Computed values

rev-vdW-DF2//r2SCAN+rVV10 gives the reaction Hf(NMe2)4 → HfC8H24N4(H)* (in which the surface's O-H bond parts, with what it took from the surface in brackets; Hf(NMe2)4 = tetrakis(dimethylamido)hafnium) at a full inhibitor layer of pinacolborane (bound by HBpin + H* → BC6H12O2* + H2; 3.3 per nm²), less one molecule per cell, on amorphous HfO₂ with 6.7 OH per 100 Å² of surface (1.19 nm² cell) (remark: not checked against measurements; one patch of a glass that a learned potential made) a reaction energy (from the separated reactants to the adsorbed products) of -0.26 eV.